Relaxed structures from a DFT study of the reaction Ge-Ge + H2O → Ge-OH + H-Ge of one molecule with one Ge-Ge bond in amorphous GeSe

They can include metastable forms, forms that only their symmetry keeps from distorting, and reference structures, such as a clean host or a free molecule. Many lattices were held, and may come from another functional. Learned potentials proposed many of the starting structures, and made any amorphous part.

A cell of the film with the gas or its products, at a minimum along the reaction's path (52 Ge, 2 H, 1 O and 52 Se atoms), relaxed in r2SCAN+rVV10:
107
Lattice="14.0916 0.0484 0.2731 0.0524 14.2498 0.4409 0.2779 0.4466 14.1601" pbc="T T T"
Se 13.587 0.641 0.443
Se 6.108 2.187 0.366
Se 2.917 1.541 0.494
Ge 3.352 6.897 0.702
O 7.802 10.916 0.714
Ge 0.81 6.49 0.759
H 7.634 9.958 0.792
Ge 0.746 2.512 0.9
Se 8.799 13.673 1.078
Ge 8.106 3.394 1.216
Se 2.066 10.89 1.432
Se 11.471 3.432 1.749
Ge 8.867 1.191 2.134
Ge 3.322 8.976 2.228
Ge 4.607 1.619 2.483
Ge 8.78 11.738 2.613
Se 3.689 5.317 2.67
Ge 6.057 6.483 2.685
Se 5.523 9.836 2.727
Se 4.636 13.397 2.774
Ge 13.231 6.654 2.932
Se 12.713 8.98 2.99
Ge 11.032 1.578 3.214
Se 0.732 13.229 3.237
Se 0.587 2.739 3.264
Se 7.429 4.382 3.414
Se 8.941 8.08 3.372
Ge 11.559 4.947 3.56
Ge 13.313 0.757 3.834
Ge 6.71 12.888 3.825
Se 7.453 0.846 4.106
Ge 9.31 5.842 4.122
Se 10.582 12.791 4.328
Se 2.353 8.508 4.465
Se 0.272 6.013 4.748
Ge 3.33 6.176 5.088
Ge 5.82 9.407 5.062
Se 5.823 6.862 5.159
Se 3.186 0.817 5.258
Ge 12.111 8.993 5.317
Ge 8.342 9.364 5.349
Se 10.395 2.244 5.413
Ge 12.822 3.996 5.529
Ge 1.407 13.362 5.52
Ge 10.39 10.803 5.655
Se 13.874 10.453 6.117
Se 6.285 12.209 6.132
Se 13.491 0.319 6.177
Ge 3.639 9.679 6.231
Ge 9.324 14.212 6.236
Ge 9.08 5.861 6.571
Ge 1.734 2.298 6.855
Ge 13.101 7.249 6.941
Ge 2.611 11.828 7.08
Se 11.405 5.361 7.232
Ge 4.453 13.516 7.183
Se 8.822 8.101 7.327
Se 3.773 3.579 7.813
Ge 7.615 4.124 7.754
Se 7.25 0.719 7.935
Se 10.602 11.587 7.921
Se 4.068 8.252 8.055
Ge 12.9 10.9 8.234
Ge 1.99 6.861 8.376
Se 1.617 0.536 8.67
Se 10.95 0.525 8.822
Ge 1.051 11.294 8.966
Se 13.541 3.671 9.185
Ge 9.507 3.926 9.438
Se 6.523 5.674 9.449
Ge 4.987 14.517 9.437
Ge 0.899 8.845 9.542
Se 12.565 8.876 9.497
Ge 8.708 0.525 9.708
Ge 11.515 2.621 9.826
Se 5.205 12.013 9.773
Ge 2.965 3.801 10.001
Ge 0.989 2.261 10.162
Ge 8.663 9.629 10.434
Se 10.253 5.95 10.494
Se 2.716 6.043 10.638
Ge 8.167 7.108 10.683
Se 8.397 2.519 11.209
Ge 0.794 12.054 11.344
Se 4.517 2.645 11.442
Ge 6.513 4.174 11.522
Se 8.742 12.893 11.585
Ge 6.507 12.026 11.694
Ge 1.136 9.626 11.899
Se 12.883 13.266 12.128
Ge 13.635 1.214 12.223
Se 11.626 2.433 12.198
Se 6.862 9.741 12.152
Se 10.479 9.433 12.265
Se 2.486 13.4 12.283
Ge 12.109 7.455 12.387
Se 3.483 9.61 12.385
Se 7.572 6.599 13.065
Ge 9.544 4.957 13.334
Se 0.804 4.842 13.623
Ge 3.505 11.708 13.566
Ge 4.378 4 13.712
Se 5.58 12.923 13.72
Se 13.879 8.727 13.967
Ge 9.047 8.464 14.101
Se 10.903 6.742 14.515
H 7.221 11.774 14.604

A cell of the film with the gas or its products, at a minimum along the reaction's path (52 Ge, 2 H, 1 O and 52 Se atoms), relaxed in r2SCAN+rVV10:
107
Lattice="14.0916 0.0484 0.2731 0.0524 14.2498 0.4409 0.2779 0.4466 14.1601" pbc="T T T"
Se 13.53 0.613 0.448
Se 6.015 2.228 0.402
Se 2.853 1.531 0.495
Ge 0.774 6.471 0.738
Ge 3.319 6.864 0.697
Ge 0.679 2.489 0.899
Ge 8.026 3.429 1.23
Se 8.512 13.658 1.222
Se 2.068 10.862 1.422
Se 11.381 3.398 1.763
Ge 8.734 1.23 2.214
Ge 3.33 8.96 2.209
Ge 4.496 1.65 2.502
Se 5.562 9.813 2.646
Se 3.634 5.292 2.68
Ge 6.004 6.464 2.677
Ge 13.196 6.624 2.903
Ge 8.466 11.824 2.901
Se 4.546 13.411 2.865
Se 12.69 8.953 2.994
Ge 10.947 1.553 3.24
Se 0.713 13.222 3.243
Se 0.513 2.714 3.264
Se 7.388 4.4 3.444
Se 8.917 8.067 3.353
Ge 11.522 4.927 3.558
Ge 13.253 0.726 3.829
Ge 6.556 13.028 4.044
Ge 9.29 5.845 4.126
Se 7.334 0.981 4.231
Se 10.397 12.67 4.247
Se 2.338 8.516 4.451
Se 0.262 5.983 4.707
Ge 5.796 9.348 4.978
Ge 3.242 6.17 5.08
Se 5.772 6.86 5.148
Se 3.163 0.819 5.322
Ge 12.115 8.968 5.326
Ge 8.293 9.323 5.339
Se 10.362 2.221 5.459
Ge 12.802 3.998 5.531
Ge 1.378 13.37 5.529
Ge 10.342 10.722 5.67
Se 13.848 10.477 6.093
Se 13.443 0.299 6.173
Ge 3.652 9.702 6.196
Se 6.219 12.245 6.287
Ge 9.161 14.257 6.343
Ge 9.077 5.841 6.574
Ge 1.704 2.304 6.89
Ge 13.128 7.239 6.945
Ge 2.566 11.814 7.072
Se 11.409 5.383 7.246
Se 8.747 8.069 7.325
Ge 4.364 13.517 7.295
Ge 7.588 4.104 7.731
Se 3.758 3.561 7.828
Se 7.23 0.792 7.93
Se 10.588 11.588 7.899
Se 4.093 8.327 8.059
Ge 12.885 10.885 8.226
Ge 2.038 6.883 8.337
Se 1.596 0.538 8.704
Se 10.948 0.498 8.803
Ge 1.035 11.28 8.969
Se 13.509 3.671 9.209
Ge 9.461 3.888 9.438
Se 6.472 5.626 9.444
Se 12.557 8.83 9.431
Ge 0.889 8.831 9.517
Ge 4.973 14.515 9.524
Ge 8.709 0.514 9.688
Ge 11.485 2.601 9.816
Se 5.249 12.039 9.891
Ge 2.937 3.812 10.01
Ge 0.962 2.271 10.187
Ge 8.624 9.559 10.358
Se 10.202 5.905 10.498
Se 2.691 6.061 10.62
Ge 8.106 7.06 10.677
Se 8.371 2.468 11.199
Ge 0.843 12.031 11.362
Se 4.457 2.67 11.483
Ge 6.503 4.152 11.539
Se 8.801 12.895 11.556
Ge 6.585 12.014 11.801
Ge 1.129 9.587 11.889
Se 10.489 9.307 12.116
Se 6.887 9.692 12.149
Se 12.913 13.236 12.104
Ge 13.604 1.2 12.228
Se 11.578 2.384 12.188
Se 2.528 13.372 12.337
Ge 12.064 7.304 12.419
Se 3.476 9.554 12.385
Se 7.482 6.589 13.037
Ge 9.48 5.007 13.351
Se 0.746 4.812 13.613
Ge 3.562 11.653 13.581
Ge 4.271 4.024 13.736
Se 13.847 8.688 13.938
Se 5.691 12.722 13.902
Ge 8.898 8.702 13.99
O 9.127 11.219 14.067
H 9.885 11.754 14.354
Se 10.83 6.766 14.524
H 8.367 11.53 14.587

A cell of the film with the gas or its products, at a minimum along the reaction's path (52 Ge, 2 H, 1 O and 52 Se atoms), relaxed in r2SCAN+rVV10:
107
Lattice="14.0916 0.0484 0.2731 0.0524 14.2498 0.4409 0.2779 0.4466 14.1601" pbc="T T T"
Se 13.526 0.598 0.401
Se 2.819 1.573 0.383
Se 5.997 2.204 0.361
Ge 0.745 6.435 0.701
Ge 3.284 6.823 0.658
Ge 0.637 2.503 0.831
Se 8.682 13.72 0.861
Ge 8.039 3.369 1.207
Se 2.037 10.838 1.334
Se 11.36 3.373 1.717
H 8.125 10.383 1.74
Ge 10.109 11.728 1.745
Ge 8.781 1.109 2.007
Ge 3.28 8.923 2.141
Ge 4.422 1.66 2.417
O 8.692 10.745 2.443
Se 3.625 5.267 2.64
Ge 6.022 6.387 2.644
Se 5.505 9.758 2.57
Se 4.405 13.402 2.765
Ge 13.162 6.577 2.871
Se 12.69 8.91 2.939
Ge 10.924 1.493 3.161
Se 0.513 2.713 3.196
Se 0.729 13.225 3.192
Se 8.925 7.945 3.295
H 7.406 12.125 3.28
Se 7.377 4.294 3.431
Ge 11.491 4.872 3.539
Ge 13.244 0.714 3.765
Se 7.301 0.886 4.032
Ge 6.362 13.022 3.953
Ge 9.253 5.752 4.125
Se 10.646 12.661 4.086
Se 2.324 8.496 4.403
Se 0.23 5.953 4.688
Ge 5.8 9.291 4.896
Ge 3.233 6.157 5.043
Se 5.767 6.814 5.112
Ge 8.315 9.307 5.215
Se 3.167 0.834 5.273
Ge 12.104 8.94 5.266
Se 10.284 2.14 5.368
Ge 12.794 3.952 5.492
Ge 10.358 10.733 5.465
Ge 1.382 13.381 5.473
Se 13.858 10.431 6.038
Se 13.449 0.305 6.114
Ge 3.66 9.695 6.131
Se 6.18 12.226 6.182
Ge 9.104 14.161 6.162
Ge 9.051 5.839 6.563
Ge 1.698 2.325 6.845
Ge 13.089 7.212 6.903
Ge 2.556 11.811 7.016
Se 11.381 5.339 7.204
Se 8.765 8.096 7.239
Ge 4.357 13.521 7.231
Se 10.567 11.615 7.71
Se 7.338 0.748 7.836
Se 3.746 3.612 7.77
Ge 7.578 4.15 7.785
Se 4.068 8.33 8.009
Ge 12.847 10.901 8.131
Ge 2.002 6.906 8.288
Se 10.997 0.524 8.749
Se 1.629 0.563 8.656
Ge 0.992 11.302 8.9
Se 13.55 3.691 9.183
Ge 9.503 3.922 9.424
Se 12.507 8.88 9.4
Ge 5.057 14.532 9.425
Se 6.537 5.73 9.486
Ge 0.844 8.855 9.461
Ge 8.772 0.529 9.653
Ge 11.523 2.618 9.78
Se 5.292 12.071 9.827
Ge 2.957 3.85 9.962
Ge 0.998 2.277 10.163
Ge 8.733 9.645 10.377
Se 10.275 5.914 10.518
Se 2.673 6.093 10.573
Ge 8.223 7.138 10.686
Se 8.398 2.488 11.174
Ge 0.846 12.046 11.302
Se 4.535 2.738 11.411
Ge 6.567 4.208 11.529
Se 8.828 12.884 11.521
Ge 1.154 9.605 11.832
Ge 6.591 12.062 11.766
Se 11.596 2.384 12.145
Se 6.958 9.766 12.13
Se 12.915 13.226 12.082
Ge 13.613 1.188 12.181
Se 10.514 9.491 12.233
Se 3.506 9.574 12.303
Se 2.542 13.382 12.263
Ge 12.077 7.467 12.429
Se 7.568 6.685 13.066
Ge 9.509 5.019 13.364
Se 0.67 4.819 13.539
Ge 3.57 11.665 13.518
Ge 4.303 4.05 13.678
Se 13.891 8.736 13.929
Se 5.688 12.745 13.865
Ge 8.972 8.658 14.072
Se 10.84 6.823 14.54

A cell of the film after the reaction (52 Ge, 2 H, 1 O and 52 Se atoms), relaxed in r2SCAN+rVV10:
107
Lattice="14.0916 0.0484 0.2731 0.0524 14.2498 0.4409 0.2779 0.4466 14.1601" pbc="T T T"
Se 13.495 0.59 0.418
Se 2.801 1.526 0.437
Se 5.976 2.146 0.367
Se 10.484 6.449 0.439
Ge 0.715 6.444 0.727
Ge 3.254 6.822 0.68
Ge 0.626 2.487 0.848
Se 8.559 13.576 0.91
Ge 8.008 3.344 1.179
O 9.887 10.656 1.403
Se 2.016 10.826 1.364
Ge 10.664 12.31 1.537
Se 11.338 3.399 1.684
H 10.532 9.982 1.688
Ge 8.766 1.07 1.961
Ge 3.276 8.923 2.169
Ge 4.436 1.618 2.446
Se 5.507 9.744 2.61
Se 3.571 5.248 2.658
Ge 5.959 6.376 2.66
Se 4.421 13.354 2.792
Ge 13.115 6.579 2.881
Se 12.655 8.925 2.982
Ge 10.935 1.479 3.075
Se 0.475 2.691 3.212
Se 0.696 13.188 3.208
Se 8.836 8.002 3.344
H 7.411 12.048 3.328
Se 7.355 4.284 3.41
Ge 11.447 4.873 3.532
Ge 13.218 0.686 3.764
Se 7.361 0.808 4.018
Ge 6.371 12.964 3.987
Ge 9.209 5.773 4.116
Se 10.561 12.672 4.248
Se 2.282 8.486 4.411
Se 0.171 5.962 4.704
Ge 5.734 9.267 4.944
Ge 3.178 6.137 5.061
Se 5.712 6.782 5.134
Se 3.115 0.811 5.288
Se 10.298 2.118 5.285
Ge 12.035 8.927 5.309
Ge 8.233 9.275 5.331
Ge 12.742 3.932 5.487
Ge 1.333 13.356 5.497
Ge 10.282 10.708 5.579
Se 13.399 0.294 6.118
Se 13.792 10.404 6.083
Ge 9.238 14.099 6.126
Ge 3.592 9.677 6.159
Se 6.152 12.203 6.219
Ge 8.974 5.788 6.563
Ge 1.639 2.305 6.853
Ge 13.01 7.173 6.928
Ge 2.513 11.798 7.049
Se 11.306 5.286 7.199
Se 8.722 8.032 7.308
Ge 4.316 13.512 7.26
Se 3.691 3.57 7.795
Ge 7.509 4.097 7.816
Se 10.507 11.549 7.839
Se 7.236 0.693 7.904
Se 4.015 8.299 8.025
Ge 12.803 10.862 8.192
Ge 1.952 6.87 8.32
Se 1.518 0.538 8.656
Se 10.904 0.535 8.76
Ge 0.955 11.268 8.931
Se 13.47 3.691 9.21
Ge 9.429 3.918 9.469
Se 6.467 5.695 9.499
Ge 0.811 8.821 9.499
Se 12.476 8.839 9.453
Ge 4.994 14.517 9.472
Ge 8.685 0.525 9.695
Ge 11.447 2.612 9.811
Se 5.237 12.034 9.852
Ge 2.892 3.806 9.984
Ge 0.917 2.257 10.166
Ge 8.632 9.632 10.393
Se 10.209 5.932 10.512
Se 2.634 6.054 10.595
Ge 8.138 7.122 10.715
Se 8.328 2.499 11.226
Ge 0.785 12.018 11.325
Se 4.463 2.684 11.429
Ge 6.476 4.2 11.56
Se 8.776 12.875 11.554
Ge 6.539 12.055 11.787
Ge 1.104 9.584 11.864
Se 12.851 13.206 12.09
Ge 13.554 1.169 12.198
Se 11.531 2.355 12.176
Se 10.425 9.526 12.237
Se 6.875 9.752 12.172
Se 3.455 9.557 12.334
Se 2.476 13.365 12.274
Ge 11.968 7.49 12.476
Se 7.51 6.68 13.09
Ge 9.493 5.076 13.389
Ge 3.518 11.657 13.531
Se 0.685 4.813 13.568
Ge 4.273 3.998 13.695
Se 5.624 12.746 13.875
Se 13.845 8.731 13.957
Ge 8.826 8.811 14.086

A cell of the film after the reaction (52 Ge, 2 H, 1 O and 52 Se atoms), relaxed in r2SCAN+rVV10:
107
Lattice="14.0916 0.0484 0.2731 0.0524 14.2498 0.4409 0.2779 0.4466 14.1601" pbc="T T T"
Se 13.58 0.625 0.35
Se 6.044 2.2 0.304
Se 2.865 1.576 0.364
Se 10.57 6.459 0.428
Ge 3.291 6.836 0.636
Ge 0.755 6.476 0.727
Ge 0.695 2.533 0.787
Se 8.654 13.662 0.879
Ge 8.048 3.404 1.134
Se 2.102 10.878 1.336
Se 11.427 3.421 1.644
Ge 8.809 1.165 1.968
Ge 3.297 8.938 2.117
Ge 4.508 1.607 2.394
Ge 8.533 11.716 2.382
Se 3.59 5.245 2.622
Ge 5.962 6.361 2.575
Se 5.541 9.74 2.557
Se 4.494 13.367 2.719
Ge 13.151 6.626 2.897
Se 12.699 8.963 2.974
Ge 10.989 1.517 3.05
Se 0.542 2.74 3.153
Se 0.747 13.212 3.163
Se 8.89 7.939 3.279
Se 7.346 4.29 3.36
Ge 11.5 4.88 3.505
Ge 13.295 0.741 3.698
Ge 6.598 12.873 3.688
Se 7.352 0.838 3.916
Se 10.355 12.538 3.947
Ge 9.234 5.724 4.072
Se 2.286 8.502 4.344
Se 0.184 5.981 4.741
Ge 5.752 9.296 4.889
Ge 3.237 6.16 5.04
Se 5.745 6.791 5.042
Se 3.174 0.778 5.221
Ge 8.223 9.206 5.222
Se 10.334 2.139 5.263
Ge 12.055 8.965 5.279
Ge 10.207 10.655 5.42
Ge 12.761 3.918 5.471
Ge 1.353 13.36 5.465
Se 13.408 0.303 6.035
Se 6.324 12.189 6.01
Ge 3.599 9.626 6.095
Se 13.747 10.531 6.131
Ge 9.135 14.142 6.059
Ge 8.996 5.787 6.514
Ge 1.739 2.298 6.793
Ge 13.024 7.204 6.902
Ge 2.632 11.801 6.933
Ge 4.482 13.452 7.089
Se 11.331 5.302 7.155
Se 8.741 8.036 7.235
Se 3.747 3.638 7.705
Se 10.218 11.52 7.659
Se 7.408 0.761 7.796
Ge 7.561 4.126 7.819
Se 3.966 8.087 7.841
Ge 12.495 10.971 8.061
Ge 1.819 6.833 8.338
Se 1.647 0.56 8.611
Se 11.021 0.572 8.669
O 13.358 12.388 8.708
Se 13.583 3.716 9.148
Ge 1.831 11.086 9.126
Ge 5.135 14.521 9.308
Ge 9.54 3.953 9.413
Se 6.562 5.751 9.496
Ge 0.854 8.875 9.521
H 12.945 12.802 9.493
Ge 8.823 0.548 9.628
Se 12.526 9.157 9.585
Ge 11.562 2.639 9.747
H 3.245 10.73 9.659
Se 5.554 12.107 9.812
Ge 2.999 3.842 9.918
Ge 1.048 2.285 10.098
Ge 8.779 9.656 10.411
Se 10.32 5.953 10.489
Se 2.679 6.069 10.563
Ge 8.256 7.15 10.697
Se 8.437 2.504 11.158
Ge 1.068 12.041 11.277
Se 4.577 2.713 11.352
Ge 6.585 4.208 11.524
Se 8.987 12.932 11.53
Ge 6.745 12.123 11.81
Ge 1.237 9.613 11.901
Se 13.092 13.189 12.003
Ge 13.698 1.188 12.124
Se 11.638 2.315 12.1
Se 6.994 9.796 12.14
Se 10.485 9.556 12.323
Se 2.702 13.412 12.293
Se 3.585 9.528 12.428
Ge 12.071 7.556 12.491
Se 7.602 6.682 13.059
Ge 9.601 5.08 13.371
Se 0.727 4.867 13.527
Ge 4.343 4.039 13.636
Ge 3.692 11.683 13.55
Se 5.814 12.78 13.909
Se 13.919 8.789 13.963
Ge 8.855 8.752 14.097

A cell of the film with the gas or its products, at a minimum along the reaction's path (52 Ge, 2 H, 1 O and 52 Se atoms), relaxed in r2SCAN+rVV10:
107
Lattice="14.0335 0.3894 -0.0384 0.3853 14.0946 -0.0545 -0.0326 -0.0548 14.224" pbc="T T T"
Ge 7.012 4.748 -0.032
Se 0.38 7.683 0.103
Se 12.18 5.188 0.24
Ge 0.428 5.359 0.422
Ge 4.161 8.184 0.944
Se 8.922 6.01 1.046
Se 8.381 12.036 1.128
Ge 4.328 12.067 1.16
Ge 2.922 2.23 1.305
Se 6.572 8.451 1.455
Ge 10.476 11.135 1.909
Ge 6.431 10.831 2.025
Se 4.955 0.95 2.117
Se 14.307 10.881 2.225
Se 12.976 1.811 2.253
Se 8.338 2.153 2.269
Se 5.137 4.98 2.344
Ge 9.445 4.237 2.49
Se 1.317 4.739 2.533
Ge 0.583 8.175 2.472
Ge 2.962 7.98 3.033
Se 10.472 8.994 2.96
Ge 1.286 1.366 3.18
Ge 11.758 3.615 3.25
Se 11.364 12.832 3.286
Se 2.031 13.145 3.445
Ge 5.981 2.915 3.529
Ge 7.725 8.077 3.791
Se 3.557 10.149 3.787
Ge 13.401 5.346 3.929
Ge 3.985 6.108 4.214
Ge 13.018 11.315 4.222
O 3.803 2.882 4.319
Se 7.244 10.614 4.344
H 3.532 3.814 4.439
Se 8.461 5.032 4.548
Ge 13.379 7.772 4.457
Se 11.194 2.309 5.149
H 3.856 2.496 5.233
Ge 11.572 9.42 5.179
Ge 0.724 12.433 5.349
Se 5.706 7.332 5.429
Ge 5.146 9.763 5.547
Se 6.52 0.362 5.555
Ge 1.07 1.711 5.635
Se 0.292 4.071 6.022
Ge 9.323 3.412 6.056
Se 1.157 7.611 6.078
Ge 2.428 5.546 6.377
Ge 9.614 11.515 6.536
Se 13.606 0.563 6.692
Se 2.31 11.257 6.689
Se 3.097 1.371 6.804
Ge 7.966 1.504 6.99
Ge 5.7 12.853 6.995
Se 10.285 14.063 6.962
Se 8.781 8.159 7.074
Se 6.428 5.01 7.823
Se 10.305 4.627 7.876
Ge 4.458 9.141 8.04
Ge 8.492 6.084 8.224
Se 13.224 10.9 8.195
Se 7.704 11.704 8.202
Ge 7.034 9.356 8.378
Ge 10.946 11.262 8.699
Ge 2.479 12.389 8.798
Ge 3.537 6.14 8.896
Ge 2.707 0.811 9.22
Se 5.571 14.14 9.223
Ge 7.017 1.669 9.317
Se 0.405 3.553 9.312
Ge 10.697 13.657 9.314
Se 4.146 10.879 9.74
Se 3.777 3.855 9.833
Ge 0.325 11.84 9.915
Ge 6.143 3.948 10.026
Se 1.455 6.964 10.239
Ge 12.93 14.203 10.178
Se 5.292 7.415 10.543
Ge 8.291 8.999 10.523
Se 8.791 6.544 10.596
Se 10.56 9.837 10.598
Se 8.622 0.589 10.727
Ge 13.535 2.296 10.681
Ge 0.233 5.122 11.124
Se 11.427 3.367 11.374
Ge 6.651 5.765 11.764
Ge 3.242 8.159 11.904
Ge 11.839 5.782 11.995
Se 0.522 10.752 12.004
Ge 3.464 0.134 12.135
Se 12.052 14.049 12.419
Ge 9.393 11.434 12.635
Se 4.754 2.204 12.683
Se 7.74 9.528 12.71
Se 8.442 3.245 12.854
Se 1.657 4.04 12.965
Ge 0.237 1.976 13.09
Se 5.612 12.77 13.258
Se 3.907 6.402 13.59
Ge 13.381 12.387 13.769
Ge 11.848 2.515 13.86
Se 3.512 10.096 14.024
Se 11.426 10.569 14.003
Se 1.715 0.3 14.065
Ge 6.083 0.826 14.142
Ge 8.656 1.193 14.144

A cell of the film after the reaction (52 Ge, 2 H, 1 O and 52 Se atoms), relaxed in r2SCAN+rVV10:
107
Lattice="14.0335 0.3894 -0.0384 0.3853 14.0946 -0.0545 -0.0326 -0.0548 14.224" pbc="T T T"
Ge 8.603 1.091 0.05
Se 0.429 7.507 0.126
Se 12.171 5.058 0.275
Ge 0.423 5.195 0.523
Ge 4.159 8.095 0.904
Se 8.854 5.881 0.997
Se 8.421 11.892 1.047
Ge 4.345 11.951 1.178
Ge 2.908 2.129 1.29
Se 6.588 8.342 1.383
Ge 10.528 11.01 1.819
Ge 6.475 10.711 1.966
Se 5.153 4.749 2.148
Se 4.89 0.841 2.189
Se 12.977 1.68 2.196
Se 0.332 10.361 2.245
Se 8.177 2.072 2.379
Ge 9.393 4.133 2.46
Ge 0.587 8.036 2.478
Se 1.289 4.601 2.665
Se 10.574 8.879 2.879
Ge 2.987 7.828 3.008
Ge 1.249 1.298 3.161
Ge 11.712 3.477 3.16
Se 11.394 12.722 3.188
Se 2.039 13.078 3.428
Ge 5.927 2.817 3.526
Ge 7.828 7.976 3.677
Se 3.626 10.003 3.736
Ge 13.303 5.22 3.975
Ge 4.252 6.005 3.966
Ge 13.038 11.224 4.168
Se 7.318 10.503 4.274
Se 8.497 4.936 4.543
Ge 13.379 7.659 4.473
Se 11.116 2.074 4.979
H 3.599 5.074 5.037
Ge 11.588 9.342 5.129
Se 5.864 7.214 5.293
Ge 0.737 12.324 5.303
Se 6.996 14.214 5.424
Ge 5.239 9.623 5.47
Ge 1.015 1.667 5.602
Se 1.298 7.416 5.885
Ge 9.342 3.239 5.988
Se 13.806 4.188 6.103
O 2.963 4.516 6.334
Se 3.201 1.36 6.473
Ge 9.667 11.407 6.497
H 3.163 3.597 6.627
Se 2.277 11.051 6.596
Se 13.691 0.436 6.718
Ge 7.993 1.335 6.909
Ge 5.777 12.657 6.945
Se 10.35 13.948 6.93
Se 8.879 8.013 7.017
Ge 1.587 5.351 7.21
Se 6.452 4.911 7.715
Se 10.33 4.428 7.826
Ge 4.535 8.997 7.959
Ge 8.538 5.925 8.136
Se 13.281 10.8 8.159
Se 7.763 11.562 8.181
Ge 7.112 9.204 8.302
Ge 2.525 12.296 8.625
Ge 11.006 11.149 8.655
Ge 2.752 0.759 8.873
Ge 3.42 6.052 9.034
Se 5.579 14.036 9.111
Ge 7.04 1.527 9.217
Ge 10.731 13.543 9.284
Se 0.501 3.449 9.403
Se 4.209 10.795 9.588
Se 3.812 3.727 9.86
Ge 6.188 3.82 9.89
Ge 0.396 11.777 9.851
Ge 12.957 14.099 10.164
Se 8.881 6.383 10.506
Se 1.488 6.939 10.524
Se 5.385 7.263 10.456
Ge 8.354 8.84 10.451
Se 10.621 9.689 10.53
Se 8.631 0.474 10.662
Ge 13.6 2.16 10.717
Ge 0.275 5.011 11.233
Se 11.488 3.254 11.35
Ge 6.755 5.581 11.632
Ge 3.429 8.12 11.878
Se 0.629 10.701 11.948
Ge 11.875 5.659 12.037
Ge 3.447 0.059 12.103
Se 12.058 13.919 12.404
Ge 9.452 11.276 12.533
Se 7.79 9.38 12.633
Se 4.764 2.116 12.709
Se 8.568 3.019 12.878
Ge 0.237 1.839 13.14
Se 1.671 3.906 13.06
Se 5.588 12.694 13.246
Se 3.981 6.339 13.514
Ge 13.435 12.263 13.723
Ge 11.806 2.377 13.815
Se 11.483 10.433 13.92
Ge 6.995 4.491 14.042
Se 3.486 10.028 14.021
Se 1.741 0.169 14.078
Ge 6.021 0.722 14.189

A cell of the film with the gas or its products, at a minimum along the reaction's path (52 Ge, 2 H, 1 O and 52 Se atoms), relaxed in r2SCAN+rVV10:
107
Lattice="14.0916 0.0484 0.2731 0.0524 14.2498 0.4409 0.2779 0.4466 14.1601" pbc="T T T"
Se 6.103 2.242 0.227
Se 13.619 0.631 0.31
Se 2.925 1.594 0.273
Se 10.564 6.453 0.417
Ge 3.419 6.829 0.631
Ge 0.752 2.524 0.728
Ge 0.878 6.461 0.681
Se 8.686 13.645 0.837
Ge 8.115 3.439 1.065
Se 2.154 10.814 1.323
Se 11.473 3.422 1.594
Ge 8.86 1.18 1.889
Ge 3.427 8.929 2.129
Ge 4.561 1.644 2.298
Ge 8.579 11.727 2.378
Se 3.737 5.264 2.603
Ge 6.104 6.439 2.619
Se 5.643 9.788 2.604
Se 4.553 13.41 2.61
Ge 13.281 6.601 2.838
Se 12.767 8.923 2.91
Ge 11.041 1.512 2.99
Se 0.608 2.694 3.099
Se 0.775 13.171 3.083
Se 7.488 4.343 3.323
Se 8.983 8.037 3.309
Ge 11.608 4.887 3.441
Ge 13.336 0.7 3.637
Ge 6.63 12.924 3.625
Se 7.425 0.87 3.86
Se 10.419 12.559 3.927
Ge 9.371 5.794 4.018
Se 2.418 8.481 4.36
Se 0.31 5.953 4.675
Ge 3.347 6.147 5.011
Ge 5.864 9.351 4.95
Se 3.182 0.819 5.105
Se 5.859 6.828 5.093
Se 10.417 2.106 5.216
Ge 12.164 8.931 5.232
Ge 8.359 9.255 5.323
Ge 12.882 3.911 5.391
Ge 1.428 13.335 5.371
Ge 10.395 10.702 5.479
Se 6.264 12.26 5.93
Se 13.489 0.272 5.988
Se 13.94 10.385 6.019
Ge 9.216 14.139 5.971
Ge 3.69 9.683 6.116
Ge 9.145 5.775 6.453
Ge 1.735 2.292 6.724
Ge 13.125 7.179 6.865
Ge 2.644 11.829 6.955
Ge 4.46 13.549 7.037
Se 11.458 5.254 7.105
Se 8.943 7.991 7.255
Se 3.779 3.609 7.635
Se 10.71 11.73 7.635
Se 7.375 0.667 7.741
Ge 7.674 4.13 7.729
Se 4.096 8.32 7.99
Ge 12.955 10.905 8.115
H 7.943 11.223 8.084
Ge 2.031 6.902 8.244
O 7.417 10.457 8.371
Se 1.699 0.536 8.548
Se 11.03 0.579 8.666
H 6.591 10.863 8.722
Ge 4.997 0.443 8.777
Ge 1.107 11.304 8.868
Se 13.634 3.683 9.092
Ge 9.607 3.985 9.364
Se 6.664 5.782 9.363
Ge 0.901 8.853 9.443
Se 12.56 8.927 9.418
Ge 8.799 0.602 9.562
Ge 11.596 2.647 9.717
Ge 3.035 3.823 9.849
Se 5.082 12.23 9.845
Ge 1.078 2.257 10.057
Ge 8.995 9.772 10.31
Se 10.409 5.978 10.426
Se 2.761 6.057 10.492
Ge 8.362 7.234 10.547
Se 8.465 2.558 11.102
Se 4.646 2.732 11.27
Ge 0.917 12.051 11.274
Ge 6.634 4.291 11.423
Se 8.825 12.931 11.39
Ge 6.588 12.108 11.649
Ge 1.232 9.613 11.809
Se 7.042 9.817 11.885
Se 12.973 13.244 11.972
Ge 13.689 1.194 12.091
Se 11.689 2.415 12.08
Se 3.588 9.598 12.259
Se 2.547 13.403 12.317
Se 10.643 9.638 12.386
Ge 12.118 7.602 12.494
Se 7.661 6.755 12.922
Ge 9.609 5.124 13.275
Ge 4.401 4.063 13.533
Se 0.765 4.873 13.487
Ge 3.65 11.674 13.494
Se 5.771 12.748 13.797
Se 14.018 8.776 13.95
Ge 8.977 8.755 14.06
